Computed values

r²SCAN+U+rVV10 gives triclinic CaCo2Mn4O12 (space group No. 1) a formation energy of -1.82 eV/atom.
r2SCAN predicts that rhombohedral ordered W0.25Mo0.75Fe2 (space group No. 160) has a formation energy of 0.15 eV/atom.
r²SCAN+rVV10 gives rhombohedral SiTe (space group No. 166) a formation energy of 0.05 eV/atom.
r2SCAN predicts that orthorhombic La3Ni2Rh2Ge4 (space group No. 71) has a formation energy of -0.88 eV/atom.
r²SCAN+rVV10 gives rhombohedral Ag3ThI8 (space group No. 166) a formation energy of -0.69 eV/atom.
r²SCAN+U gives Mn6Cr9O20 (space group Cm) a formation energy of -2.31 eV/atom.
r2SCAN gives monoclinic SrPb2PtO6 (space group No. 14) a formation energy of -1.37 eV/atom.
r2SCAN gives orthorhombic BaAu5Ga3 (space group No. 63) a formation energy of -0.45 eV/atom.
r2SCAN gives hexagonal Y3Pd2Au3 (space group No. 189) a formation energy of -0.92 eV/atom.
r2SCAN predicts that rhombohedral K4Sc3US8 (space group No. 166) has a formation energy of -1.96 eV/atom.
r2SCAN predicts that tetragonal TiZnBi (space group No. 139) has a formation energy of -0.21 eV/atom.
r2SCAN predicts that tetragonal CaYIrAg (space group No. 99) has a formation energy of -0.49 eV/atom.